Calculated properties

According to r²SCAN+D4, GeS (space group Cmcm, no. 63) has a calculated density of 3.54 g/cm3 and a formation energy ΔEcp relative to the most competing phases of 32 meV per atom. In the lab, GeS (amorphous) shows a density of 3.31 g/cm³ (freshly precipitated powder).
According to HSE, skutterudite Ge3Ir2Se3 has a calculated Eg of 1.40 eV.
According to r²SCAN, Sr5Mg4NiMn6Pt4O30 (space group C2/m, no. 12) (remark: the magnetic order is undecided) has a total magnetic moment per atom of 0.08 Bohr magnetons per atom.
At the linear response in r²SCAN level, TbScSe2 (space group C2/m) shows a λep of 1.13.
According to r²SCAN, Y4Al2O (space group I4/mmm) has a cell volume per atom of 24.1 Å³ per atom.
At the GGA-PBEsol level, Co3Be3SiB2 (space group P-62m, no. 189) shows a total magnetic moment per atom of 0.00 Bohr magnetons per atom.
At the HSE level, MgZnBr4 (space group P2/m, no. 10) shows a calculated Eg of 4.64 eV.
At the r²SCAN level, Np3O8 (space group Pm, no. 6) shows a cell volume per atom of 15.0 Å³ per atom.
At the r²SCAN level, Pd3Zn4 (space group I4/mmm) shows a calculated Eg of 0.00 eV.
At the r²SCAN level, ScMgBe2B8 (space group Amm2, no. 38) shows a total magnetic moment per atom of 0.00 Bohr magnetons per atom.
At the HSE level, NdSe2 (space group P21/c, no. 14) (remark: 4f levels left out) shows a calculated Eg of 0.43 eV.
At the Boltzmann equation in r²SCAN, with Zn's mass set to 24.3 level, Mg2ZnO3 (space group P-3m1, no. 164) (temperature: 300, mass of: Zn, mass: 24.3) shows a Tr(κph)/3 at T = 300 K from the phonon Boltzmann equation at the r2SCAN level, with one atomic species assigned a different mass of 23.87 W m-1 K-1, a largest eigenvalue of κ_lat (r2SCAN, phonon BTE, T = 300 K, one element's mass altered) of 25.34 W m-1 K-1, a lattice thermal conductivity along the least conductive direction at 300 K (BTE, r2SCAN, one element's atomic mass modified) of 20.92 W m-1 K-1, a r2SCAN-BTE phonon thermal conductivity anisotropy factor (highest/lowest direction) at 300 K after changing the atomic mass of one element of 1.21, a mean phonon thermal conductivity of the isotopically pure crystal at 300 K from the Boltzmann transport equation in r2SCAN, with the mass of one element altered of 25.22 W m-1 K-1 and a mean relative phonon linewidth at 300 K (BTE, r2SCAN, one element's mass changed) of 1.33 %.
According to r²SCAN, CuGaGeSiAs4 (space group I-4, no. 82) has a bulk modulus B0 of 77 GPa.
At the GGA-PBEsol level, KPtSi2P (space group I4mm) shows a G of 44 GPa and a tensile modulus of 113 GPa.
At the r²SCAN level, TiTa3C2 (space group Pm, no. 6) shows a ΔHf of -0.65 eV atom⁻¹.
At the r²SCAN+rVV10 level, In3Ir5S12 (space group Cc, no. 9) shows a total magnetic moment per atom of 0.00 Bohr magnetons per atom.